{"compound": "Si₂ON₂", "space_group": "Cmc2₁", "system": "Pt-for-Si substitution", "method": "HSE06", "free-to-bound emission linewidth at 300 K (hole capture in charge state -2) [eV]": 0.69}
{"compound": "YAl₃N₄", "space_group": "Cm", "system": "Cu-for-Al substitution, ordered alloy, Wyckoff position 2a, coordinated by 4 N at an average distance of 1.96 Å", "method": "HSE06", "remark": "this method missed its lab check on levels", "free-to-bound emission linewidth at 300 K (hole capture in charge state -2) [eV]": 0.56}
{"compound": "ferroelectric orthorhombic HfO₂", "system": "Nb-for-Hf substitution", "method": "DD-RSH-CAM", "remark": "this method missed its lab check on levels", "free-to-bound emission linewidth at 300 K (hole capture in charge state 0) [eV]": 0.70}
{"compound": "4H-SiC", "system": "Be-for-C substitution, 2a site, CN = 4 (Si), d_avg = 1.89 Å", "method": "HSE06", "free-to-bound emission linewidth at 300 K (hole capture in charge state -1) [eV]": 0.45}
{"compound": "wurtzite ZnO", "space_group": "P63mc", "system": "Pb on Zn's site", "method": "DD-RSH-CAM", "free-to-bound emission linewidth at 300 K (hole capture in charge state +1) [eV]": 0.64}
{"compound": "ordered Hf₀.₅Zr₀.₅O₂", "space_group": "P1̄", "system": "Ta-for-Zr substitution, ordered phase of the alloy", "method": "DD-RSH-CAM", "remark": "this method missed its lab check on levels", "free-to-bound emission linewidth at 300 K (hole capture in charge state 0) [eV]": 0.69}
{"compound": "C-type Y₂O₃", "system": "Zn-for-Y substitution, 24d Wyckoff site with 6 oxygen neighbors, average site–O distance 2.28 Å", "method": "DD-RSH-CAM", "remark": "a charge may not be stable; this method missed its lab check on levels", "FWHM at 300 K of the luminescence from electron capture by a centre of charge 0 [eV]": 0.72}
{"compound": "GaP", "system": "C interstitial", "method": "DD-RSH-CAM", "remark": "a lower state may be missing; this method missed its lab check on levels", "FWHM at 300 K of the luminescence from electron capture by a centre of charge +1 [eV]": 0.26}
{"compound": "HfSiO4", "space_group": "I41/amd", "system": "interstitial Cl", "method": "DD-RSH-CAM", "remark": "a lower state may be missing; this method missed its lab check on levels", "FWHM at 300 K of the luminescence from electron capture by a centre of charge 0 [eV]": 0.91}
{"compound": "B-Nb₂O₅", "system": "Al-for-Nb substitution", "method": "DD-RSH-CAM", "remark": "a charge may not be stable", "FWHM at 300 K of the luminescence from electron capture by a centre of charge -1 [eV]": 0.81}
{"compound": "tetragonal ZrO₂", "system": "Pd interstitial", "method": "HSE06", "remark": "a lower state may be missing; this method missed its lab check on levels", "free-to-bound emission linewidth at 300 K (hole capture in charge state +1) [eV]": 0.75}
{"compound": "orthorhombic Ta₃N₅", "system": "B-for-N substitution, at the 4c position, 4 × Ta at ⟨d⟩ = 2.14 Å", "method": "HSE06", "remark": "an unsure finite-size correction", "free-to-bound emission linewidth at 300 K (hole capture in charge state +5) [eV]": 0.53}
{"compound": "zinc-blende AlP", "space_group": "F4̄3m", "system": "Ta interstitial", "method": "DD-RSH-CAM", "remark": "a lower state may be missing; this method missed its lab check on levels", "free-to-bound emission linewidth at 300 K (hole capture in charge state +1) [eV]": 0.26}
{"compound": "CuAu-I Ga₀.₅Al₀.₅As", "system": "Sn-for-As substitution, ordered phase of the alloy", "method": "DD-RSH-CAM", "remark": "a lower state may be missing; this method missed its lab check on levels", "FWHM at 300 K of the luminescence from electron capture by a centre of charge 0 [eV]": 0.28}
{"compound": "C", "space_group": "Fd-3m", "system": "Li on C's site", "method": "HSE06", "FWHM at 300 K of the luminescence from electron capture by a centre of charge 0 [eV]": 0.35}
{"compound": "LiNbO3-type LiTaO₃", "system": "Sb-for-Ta substitution", "method": "DD-RSH-CAM", "FWHM at 300 K of the luminescence from electron capture by a centre of charge +1 [eV]": 0.81}
{"compound": "cubic SrTiO3", "space_group": "Pm-3m", "system": "Ru on Sr's site", "method": "HSE06", "free-to-bound emission linewidth at 300 K (hole capture in charge state +1) [eV]": 0.63}
{"compound": "rhombohedral LiNbO₃", "space_group": "R3c", "system": "W-for-Nb substitution", "method": "HSE06", "remark": "a less sure level; a charge may not be stable", "free-to-bound emission linewidth at 300 K (hole capture in charge state 0) [eV]": 0.72}
{"compound": "ceria (CeO2)", "space_group": "Fm-3m", "system": "interstitial Mo", "method": "DD-RSH-CAM", "remark": "a lower state may be missing; a charge may not be stable; this method missed its lab check on levels", "FWHM at 300 K of the luminescence from electron capture by a centre of charge +3 [eV]": 0.45}
{"compound": "β-Si₃N₄", "system": "Al interstitial", "method": "HSE06", "remark": "a lower state may be missing; the guest may have taken a host atom's site; this method missed its lab check on levels", "free-to-bound emission linewidth at 300 K (hole capture in charge state 0) [eV]": 0.63}
{"compound": "Al₇BN₈", "space_group": "Cm", "system": "O interstitial, ordered phase of the alloy", "method": "HSE06", "remark": "a lower state may be missing; the guest may have taken a host atom's site; this method missed its lab check on levels", "FWHM at 300 K of the luminescence from electron capture by a centre of charge +1 [eV]": 0.84}
{"compound": "BN", "space_group": "F-43m", "system": "Mg on B's site", "method": "DD-RSH-CAM", "remark": "this method missed its lab check on levels", "FWHM at 300 K of the luminescence from electron capture by a centre of charge 0 [eV]": 0.64}
{"compound": "zinc-blende GeSi", "space_group": "F-43m", "system": "interstitial W", "method": "DD-RSH-CAM", "remark": "a lower state may be missing; this method missed its lab check on levels", "FWHM at 300 K of the luminescence from electron capture by a centre of charge +1 [eV]": 0.17}
{"compound": "α-Al₂O₃", "system": "Mo-for-Al substitution", "method": "HSE06", "FWHM at 300 K of the luminescence from electron capture by a centre of charge +1 [eV]": 0.80}
{"compound": "wurtzite CdS", "space_group": "P63mc", "system": "interstitial Ru", "method": "DD-RSH-CAM", "remark": "a lower state may be missing; this method missed its lab check on levels", "FWHM at 300 K of the luminescence from electron capture by a centre of charge +3 [eV]": 0.29}
{"compound": "MgZn7Se8", "space_group": "F-43m", "system": "Zr on Mg's site, an ordered alloy", "method": "HSE06", "free-to-bound emission linewidth at 300 K (hole capture in charge state +1) [eV]": 0.30}
{"compound": "zinc-blende ZnSe", "space_group": "F-43m", "system": "Ti on Zn's site", "method": "DD-RSH-CAM", "remark": "this method missed its lab check on levels", "free-to-bound emission linewidth at 300 K (hole capture in charge state 0) [eV]": 0.31}
{"compound": "orthorhombic GeSe", "system": "Sn-for-Se substitution", "method": "DD-RSH-CAM", "remark": "a charge may not be stable", "free-to-bound emission linewidth at 300 K (hole capture in charge state -1) [eV]": 0.23}
{"compound": "AlAs", "system": "Cr-for-Al substitution", "method": "HSE06", "remark": "this method missed its lab check on levels", "free-to-bound emission linewidth at 300 K (hole capture in charge state -1) [eV]": 0.25}
{"compound": "tetragonal perovskite BaTiO₃", "system": "Cu-for-Ti substitution", "method": "DD-RSH-CAM", "remark": "the perfect host is probably unstable at 0 K; this method missed its lab check on levels", "FWHM at 300 K of the luminescence from electron capture by a centre of charge -1 [eV]": 0.67}
{"compound": "rutile TiO₂", "space_group": "P4₂/mnm", "system": "F-for-O substitution", "method": "HSE06", "remark": "this method missed its lab check on levels", "free-to-bound emission linewidth at 300 K (hole capture in charge state 0) [eV]": 0.69}
{"compound": "ordered In₀.₁₂₅Al₀.₈₇₅N", "space_group": "Cm", "system": "Bi-for-Al substitution, ordered alloy, Wyckoff position 2a, coordinated by 4 N at an average distance of 1.91 Å", "method": "DD-RSH-CAM", "free-to-bound emission linewidth at 300 K (hole capture in charge state 0) [eV]": 0.56}